Simulation summary

half-Heusler ScPdSb (space group F-43m, no. 216) by DFT-r2SCAN → gap slope with pressure 4.0 meV/GPa, calculated gap slope with log volume -0.44 eV, calculated least direct gap slope with log volume -2.13 eV, hydrostatic bulk modulus 109 GPa